Relaxed structures from a DFT study of Ge on Ga's site at the As core of the Lomer edge dislocation in GaAs (F-43m)

They can include metastable forms and reference structures, such as a clean host or a free molecule. Learned potentials proposed many of the starting structures, and made any amorphous part.

The defect in the dipole's cell (As280Ga279Ge, charge +1), relaxed in r2SCAN:
560
Lattice="19.9079 -20.1493 -2.0116 19.9108 20.1493 1.9971 0 0 16.0337" pbc="T T T"
Ga 19.949 -18.008 -0.01
As 22.037 -16.556 -0.012
As 18.077 -16.51 -0.008
Ga 24.445 -12.284 -0.001
Ga 20.446 -12.219 0.011
Ga 16.534 -12.141 0.003
Ga 12.624 -11.979 -0.003
As 26.517 -10.884 -0.008
As 18.523 -10.754 0.004
As 22.465 -10.809 0.002
As 10.612 -10.672 -0.004
As 14.633 -10.677 -0.004
Ga 8.632 -6.674 -0.004
Ga 12.597 -6.674 -0.005
Ga 16.501 -6.565 -0.006
Ga 20.366 -6.463 0.001
Ga 24.374 -6.468 -0.009
Ga 28.467 -6.38 -0.011
Ga 32.581 -6.381 -0.012
As 10.615 -5.362 -0.005
As 6.727 -5.222 -0.004
As 14.505 -5.228 -0.008
As 18.353 -5.035 -0.007
As 22.319 -5.024 -0.009
As 26.354 -4.978 -0.013
As 34.692 -4.978 -0.012
As 30.523 -4.857 -0.012
Ga 9.401 -1.239 -0.004
Ga 11.835 -1.239 -0.005
Ga 5.557 -0.823 -0.001
Ga 15.68 -0.821 -0.006
Ga 1.542 -0.747 -0.001
Ga 19.692 -0.739 -0.007
Ga 23.727 -0.696 -0.009
Ga 37.319 -0.705 -0.014
Ga 27.815 -0.621 -0.011
Ga 33.224 -0.627 -0.012
As 19.554 -19.403 1.997
Ga 18.288 -15.094 1.998
Ga 22.265 -15.139 1.997
As 20.33 -13.675 1.992
As 24.352 -13.738 1.998
As 16.472 -13.521 2.001
Ga 18.528 -9.35 2.007
Ga 22.458 -9.355 2.005
Ga 26.505 -9.392 1.996
Ga 10.612 -9.33 2
Ga 14.622 -9.33 2.001
As 8.604 -8.015 2.001
As 12.621 -8.015 1.999
As 16.575 -7.932 1.999
As 20.471 -7.896 1.999
As 24.468 -7.927 1.996
As 28.514 -7.876 1.994
Ga 10.616 -4.03 2
Ga 6.846 -3.862 2.001
Ga 14.388 -3.865 1.997
Ga 18.159 -3.62 1.998
Ga 22.13 -3.591 1.996
Ga 26.218 -3.52 1.993
Ga 34.828 -3.524 1.992
Ga 30.52 -3.363 1.993
As 8.792 -2.511 2
As 12.441 -2.515 1.999
As 5.121 -2.212 2.003
As 16.11 -2.214 1.997
As 20.049 -2.147 1.996
As 24.059 -2.116 1.995
As 36.991 -2.12 1.991
As 28.22 -2.025 1.993
As 32.825 -2.027 1.993
Ga 8.19 1.907 2.002
Ga 13.055 1.908 1.999
Ga 4.055 2.103 1.999
Ga 17.181 2.098 1.997
Ga 21.192 2.147 1.996
Ga 25.128 2.206 1.995
Ga 35.919 2.204 1.988
Ga 28.791 2.681 1.993
Ga 32.256 2.678 1.993
As 10.619 3.105 2.001
As 6.244 3.465 2.004
As 14.994 3.466 1.999
As 19.098 3.584 1.997
As 23.068 3.637 1.996
As 26.769 3.933 1.994
As 34.279 3.93 1.994
As 30.525 4.277 1.993
Ga 8.608 7.715 2.002
Ga 12.637 7.716 2
Ga 16.712 7.865 1.998
Ga 20.703 7.9 1.997
Ga 24.596 8.008 1.995
Ga 28.508 8.171 1.994
As 10.619 9.242 2.001
As 14.631 9.264 1.999
As 18.689 9.336 1.998
As 22.61 9.396 1.995
As 26.502 9.472 1.995
Ga 24.645 13.586 1.995
Ga 16.765 13.678 1.999
Ga 20.775 13.672 1.997
As 18.824 15.121 1.998
As 22.787 15.112 1.996
Ga 19.951 -18.004 4.001
As 22.045 -16.563 4
As 18.074 -16.512 4.001
Ga 24.439 -12.281 3.999
Ga 20.44 -12.242 4
Ga 16.539 -12.139 4.002
Ga 12.625 -11.978 4.003
As 26.516 -10.884 3.998
As 18.529 -10.755 4.002
As 22.456 -10.812 3.999
As 10.612 -10.672 4.004
As 14.634 -10.678 4.002
Ga 8.631 -6.673 4.006
Ga 12.595 -6.673 4.003
Ga 16.496 -6.559 4.002
Ga 20.367 -6.467 4
Ga 24.379 -6.462 3.999
Ga 28.469 -6.378 3.998
Ga 32.582 -6.38 3.997
As 10.613 -5.361 4.004
As 6.726 -5.221 4.006
As 14.502 -5.223 4.003
As 18.354 -5.035 4.001
As 22.319 -5.024 4
As 26.358 -4.974 3.998
As 34.694 -4.977 3.996
As 30.525 -4.856 3.997
Ga 9.401 -1.239 4.004
Ga 11.836 -1.241 4.004
Ga 5.555 -0.818 4.005
Ga 15.679 -0.821 4.002
Ga 1.541 -0.742 4.007
Ga 19.692 -0.74 4.001
Ga 23.727 -0.696 3.999
Ga 37.322 -0.701 3.994
Ga 27.815 -0.622 3.998
Ga 33.228 -0.624 3.996
As 7.753 0.529 4.006
As 13.483 0.527 4.003
As 3.676 0.701 4.005
As 17.555 0.694 4.001
As 21.586 0.745 4
As 25.622 0.818 4
As 35.43 0.817 3.994
As 29.28 1.342 3.997
As 31.767 1.342 3.997
Ga 10.623 4.63 4.005
Ga 6.411 4.908 4.007
Ga 14.834 4.909 4.003
Ga 18.885 5.008 4.001
Ga 22.85 5.054 4
Ga 26.678 5.306 3.998
Ga 34.366 5.304 3.997
Ga 30.522 5.576 3.997
As 8.586 6.212 4.006
As 12.654 6.212 4.004
As 16.796 6.411 4.002
As 20.814 6.476 4.001
As 24.664 6.631 3.999
As 28.514 6.837 3.998
As 32.532 6.836 3.997
Ga 10.62 10.746 4.005
Ga 14.644 10.754 4.003
Ga 18.689 10.781 4.002
Ga 22.612 10.79 4
Ga 26.514 10.817 3.999
As 16.679 12.219 4.003
As 24.563 12.218 3.999
As 12.631 12.272 4.004
As 20.671 12.25 4.001
Ga 22.983 16.524 4.001
Ga 19.013 16.551 4.002
As 21.094 18.001 4.001
As 19.554 -19.403 6.005
Ga 18.288 -15.094 6.004
Ga 22.265 -15.139 6.003
As 20.33 -13.675 6.008
As 24.352 -13.738 6
As 16.472 -13.521 6.003
Ga 18.528 -9.35 5.996
Ga 22.457 -9.355 5.993
Ga 26.505 -9.392 6
Ga 10.612 -9.33 6.008
Ga 14.622 -9.33 6.004
As 8.604 -8.015 6.009
As 12.621 -8.015 6.007
As 16.575 -7.932 6.005
As 20.471 -7.896 6.002
As 24.468 -7.927 6.001
As 28.513 -7.876 6.002
Ga 10.615 -4.03 6.009
Ga 6.844 -3.859 6.009
Ga 14.388 -3.864 6.009
Ga 18.159 -3.62 6.004
Ga 22.13 -3.59 6.003
Ga 26.218 -3.519 6.003
Ga 34.829 -3.522 6
Ga 30.521 -3.362 6.002
As 8.792 -2.511 6.009
As 12.441 -2.515 6.01
As 5.12 -2.207 6.011
As 16.11 -2.213 6.006
As 20.049 -2.147 6.005
As 24.059 -2.116 6.004
As 36.992 -2.118 5.999
As 28.221 -2.024 6.003
As 32.827 -2.025 6
Ga 8.19 1.909 6.01
Ga 13.054 1.908 6.007
Ga 4.058 2.1 6.012
Ga 17.181 2.098 6.005
Ga 21.192 2.147 6.004
Ga 25.128 2.206 6.004
Ga 35.921 2.205 5.998
Ga 28.79 2.68 6.002
Ga 32.256 2.679 6
As 10.619 3.105 6.009
As 6.244 3.466 6.01
As 14.994 3.466 6.007
As 19.098 3.584 6.005
As 23.068 3.637 6.005
As 26.769 3.932 6.002
As 34.28 3.93 6
As 30.525 4.276 6.001
Ga 8.606 7.717 6.009
Ga 12.637 7.716 6.008
Ga 16.712 7.865 6.007
Ga 20.703 7.899 6.005
Ga 24.596 8.008 6.003
Ga 28.508 8.171 6.002
As 10.62 9.242 6.009
As 14.632 9.264 6.007
As 18.689 9.336 6.006
As 22.61 9.396 6.004
As 26.502 9.471 6.003
Ga 24.644 13.586 6.003
Ga 16.766 13.679 6.007
Ga 20.775 13.673 6.006
As 18.824 15.122 6.006
As 22.787 15.114 6.005
Ga 19.949 -18.008 8.012
As 22.037 -16.556 8.012
As 18.077 -16.51 8.009
Ga 24.445 -12.284 7.999
Ga 20.446 -12.219 7.99
Ga 16.534 -12.141 8.001
Ga 12.625 -11.979 8.009
As 26.517 -10.884 8.005
As 18.523 -10.754 7.999
As 22.464 -10.809 7.997
As 10.612 -10.672 8.012
As 14.633 -10.677 8.008
Ga 8.632 -6.674 8.013
Ga 12.597 -6.674 8.011
Ga 16.5 -6.565 8.011
Ga 20.366 -6.463 7.999
Ga 24.374 -6.468 8.006
Ga 28.467 -6.379 8.006
Ga 32.581 -6.38 8.005
As 10.615 -5.362 8.013
As 6.727 -5.221 8.012
As 14.505 -5.228 8.014
As 18.353 -5.034 8.009
As 22.319 -5.024 8.008
As 26.354 -4.978 8.009
As 34.693 -4.977 8.004
As 30.523 -4.857 8.006
Ga 9.401 -1.238 8.013
Ga 11.835 -1.239 8.013
Ga 5.554 -0.818 8.017
Ga 15.679 -0.821 8.01
Ga 1.541 -0.742 8.017
Ga 19.692 -0.739 8.009
Ga 23.727 -0.696 8.008
Ga 37.322 -0.701 8.003
Ga 27.816 -0.621 8.007
Ga 33.228 -0.623 8.005
As 7.752 0.53 8.014
As 13.483 0.528 8.011
As 3.675 0.701 8.019
As 17.555 0.695 8.009
As 21.586 0.746 8.008
As 25.622 0.818 8.008
As 35.43 0.818 8.003
As 29.28 1.343 8.006
As 31.767 1.342 8.004
Ga 10.623 4.631 8.012
Ga 6.411 4.908 8.014
Ga 14.834 4.909 8.011
Ga 18.885 5.008 8.01
Ga 22.85 5.053 8.009
Ga 26.678 5.306 8.006
Ga 34.366 5.304 8.002
Ga 30.522 5.576 8.005
As 8.586 6.212 8.013
As 12.654 6.212 8.012
As 16.796 6.411 8.011
As 20.814 6.476 8.009
As 24.664 6.631 8.007
As 28.514 6.837 8.006
As 32.532 6.837 8.003
Ga 10.62 10.746 8.012
Ga 14.644 10.754 8.012
Ga 18.689 10.781 8.011
Ga 22.612 10.789 8.008
Ga 26.514 10.817 8.007
As 16.679 12.219 8.011
As 20.671 12.25 8.009
As 24.563 12.218 8.007
As 12.631 12.272 8.012
Ga 22.983 16.526 8.009
Ga 19.013 16.553 8.01
As 21.094 18.004 8.009
As 19.554 -19.409 10.012
Ga 22.289 -15.152 10.027
Ga 18.261 -15.11 10.025
As 20.335 -13.675 10.006
As 24.359 -13.741 10.004
As 16.466 -13.521 10.006
Ga 22.442 -9.353 9.982
Ga 26.502 -9.396 10.008
Ga 10.613 -9.331 10.016
Ga 14.622 -9.333 10.011
Ga 18.541 -9.35 9.985
As 8.605 -8.015 10.018
As 12.623 -8.016 10.016
As 16.579 -7.939 10.021
As 20.469 -7.887 10.011
As 24.462 -7.935 10.017
As 28.51 -7.878 10.011
Ga 10.616 -4.029 10.017
Ga 6.846 -3.862 10.017
Ga 14.388 -3.863 10.016
Ga 18.16 -3.619 10.012
Ga 22.129 -3.59 10.011
Ga 26.218 -3.519 10.011
Ga 34.828 -3.524 10.008
Ga 30.52 -3.364 10.009
As 8.792 -2.511 10.016
As 12.441 -2.514 10.017
As 5.121 -2.212 10.019
As 16.11 -2.213 10.014
As 20.049 -2.146 10.013
As 24.058 -2.116 10.012
As 36.991 -2.12 10.006
As 28.22 -2.024 10.011
As 32.825 -2.027 10.008
Ga 8.19 1.907 10.018
Ga 13.055 1.908 10.015
Ga 4.055 2.103 10.025
Ga 17.181 2.099 10.013
Ga 21.192 2.147 10.013
Ga 25.128 2.207 10.012
Ga 35.919 2.204 10.009
Ga 28.791 2.681 10.01
Ga 32.256 2.678 10.008
As 10.619 3.105 10.017
As 6.244 3.465 10.017
As 14.995 3.467 10.015
As 19.098 3.584 10.014
As 23.068 3.638 10.013
As 26.769 3.933 10.011
As 34.279 3.93 10.006
As 30.525 4.277 10.01
Ga 8.608 7.715 10.016
Ga 12.637 7.716 10.016
Ga 16.712 7.864 10.015
Ga 20.703 7.899 10.013
Ga 24.596 8.008 10.012
Ga 28.508 8.171 10.01
As 10.619 9.242 10.017
As 14.632 9.264 10.016
As 18.689 9.336 10.015
As 22.61 9.396 10.012
As 26.502 9.471 10.011
Ga 24.645 13.586 10.011
Ga 16.765 13.679 10.015
Ga 20.775 13.673 10.014
As 18.824 15.122 10.014
As 22.787 15.113 10.012
Ga 19.949 -18.018 12.018
As 22.047 -16.576 12.017
As 18.069 -16.529 12.017
Ga 24.447 -12.315 12.016
Ga 16.525 -12.17 12.019
Ge 20.433 -12.247 12.017
Ga 12.633 -11.98 12.02
As 26.503 -10.885 12.015
As 18.519 -10.752 12.018
As 22.455 -10.812 12.016
As 10.619 -10.673 12.021
As 14.644 -10.675 12.019
Ga 8.632 -6.674 12.022
Ga 12.597 -6.674 12.02
Ga 16.499 -6.56 12.019
Ga 20.366 -6.461 12.017
Ga 24.375 -6.464 12.015
Ga 28.467 -6.38 12.014
Ga 32.58 -6.381 12.013
As 10.615 -5.362 12.021
As 6.727 -5.222 12.021
As 14.504 -5.225 12.02
As 18.353 -5.033 12.018
As 22.319 -5.023 12.016
As 26.355 -4.976 12.015
As 34.692 -4.978 12.012
As 30.523 -4.857 12.014
Ga 9.401 -1.239 12.02
Ga 11.835 -1.239 12.021
Ga 5.557 -0.823 12.023
Ga 15.68 -0.821 12.018
Ga 1.542 -0.747 12.024
Ga 19.692 -0.739 12.018
Ga 23.727 -0.696 12.016
Ga 37.319 -0.705 12.011
Ga 27.815 -0.621 12.015
Ga 33.224 -0.627 12.012
As 7.753 0.529 12.022
As 13.483 0.528 12.019
As 3.678 0.694 12.024
As 17.556 0.695 12.018
As 21.586 0.746 12.017
As 25.622 0.818 12.017
As 35.426 0.812 12.009
As 29.28 1.343 12.014
As 31.767 1.341 12.013
Ga 10.624 4.629 12.021
Ga 6.418 4.9 12.022
Ga 14.834 4.909 12.02
Ga 18.886 5.008 12.018
Ga 22.851 5.054 12.017
Ga 26.678 5.306 12.015
Ga 34.359 5.298 12.011
Ga 30.522 5.576 12.014
As 8.587 6.211 12.021
As 12.653 6.212 12.02
As 16.796 6.412 12.019
As 20.814 6.477 12.018
As 24.665 6.631 12.016
As 28.515 6.837 12.014
As 32.533 6.838 12.012
Ga 10.617 10.745 12.021
Ga 14.642 10.753 12.02
Ga 18.689 10.781 12.019
Ga 22.612 10.789 12.016
Ga 26.514 10.816 12.015
As 16.678 12.219 12.02
As 20.671 12.25 12.017
As 24.564 12.218 12.015
As 12.629 12.272 12.021
Ga 22.983 16.524 12.017
Ga 19.012 16.551 12.019
As 21.094 18.001 12.017
As 19.554 -19.409 14.023
Ga 22.288 -15.151 14.007
Ga 18.261 -15.11 14.01
As 20.334 -13.675 14.028
As 24.359 -13.741 14.028
As 16.466 -13.521 14.032
Ga 22.442 -9.353 14.05
Ga 26.502 -9.396 14.022
Ga 10.614 -9.331 14.025
Ga 14.623 -9.333 14.027
As 8.606 -8.016 14.026
As 12.623 -8.016 14.023
As 16.579 -7.939 14.017
As 20.469 -7.887 14.024
As 24.462 -7.935 14.014
As 28.51 -7.878 14.018
Ga 10.616 -4.03 14.025
Ga 6.846 -3.862 14.026
Ga 14.388 -3.863 14.024
Ga 18.16 -3.619 14.023
Ga 22.129 -3.59 14.022
Ga 26.218 -3.519 14.019
Ga 34.827 -3.524 14.017
Ga 30.52 -3.364 14.018
As 8.792 -2.511 14.025
As 12.441 -2.514 14.025
As 5.121 -2.212 14.028
As 16.11 -2.213 14.023
As 20.049 -2.146 14.022
As 24.058 -2.116 14.02
As 36.99 -2.122 14.016
As 28.22 -2.024 14.019
As 32.824 -2.028 14.017
Ga 8.193 1.905 14.027
Ga 13.056 1.907 14.024
Ga 4.066 2.089 14.029
Ga 17.182 2.099 14.022
Ga 21.192 2.147 14.021
Ga 25.128 2.206 14.021
Ga 35.907 2.193 14.015
Ga 28.79 2.681 14.018
Ga 32.254 2.678 14.017
As 10.62 3.104 14.025
As 6.246 3.463 14.027
As 14.995 3.467 14.024
As 19.098 3.584 14.022
As 23.068 3.637 14.021
As 26.769 3.933 14.019
As 34.278 3.929 14.017
As 30.524 4.277 14.018
Ga 8.601 7.712 14.026
Ga 12.634 7.715 14.025
Ga 16.711 7.864 14.023
Ga 20.703 7.9 14.022
Ga 24.597 8.008 14.02
Ga 28.512 8.171 14.019
As 10.613 9.241 14.025
As 14.629 9.264 14.024
As 18.689 9.336 14.023
As 22.611 9.396 14.02
As 26.505 9.471 14.019
Ga 24.645 13.586 14.02
Ga 16.765 13.678 14.024
Ga 20.775 13.672 14.022
As 18.824 15.121 14.022
As 22.787 15.112 14.021
Ga 18.541 -9.349 14.052
As 7.753 0.529 16.032
As 13.483 0.527 16.028
As 3.678 0.694 16.034
As 17.555 0.695 16.026
As 21.586 0.746 16.025
As 25.622 0.818 16.025
As 35.426 0.812 16.021
As 29.28 1.343 16.023
As 31.767 1.341 16.022
Ga 10.624 4.629 16.03
Ga 6.418 4.9 16.033
Ga 14.834 4.908 16.028
Ga 18.886 5.008 16.026
Ga 22.851 5.054 16.026
Ga 26.678 5.306 16.023
Ga 34.359 5.298 16.023
Ga 30.522 5.576 16.022
As 8.587 6.211 16.031
As 12.653 6.212 16.029
As 16.796 6.411 16.028
As 20.814 6.477 16.026
As 24.664 6.631 16.024
As 28.515 6.837 16.023
As 32.532 6.838 16.022
Ga 10.617 10.745 16.03
Ga 14.642 10.753 16.028
Ga 18.689 10.781 16.027
Ga 22.612 10.789 16.025
Ga 26.514 10.816 16.024
As 16.678 12.219 16.028
As 20.671 12.25 16.026
As 24.564 12.217 16.024
As 12.629 12.272 16.029
Ga 19.012 16.55 16.027
Ga 22.984 16.523 16.026
As 21.094 18 16.026
